Simulation summary

r²SCAN+rVV10 run on Na3LiBi4O12 in P21/m, No. 11 finished: theoretical density = 6.72 g/cm3, energy of cohesion = 3.73 eV/atom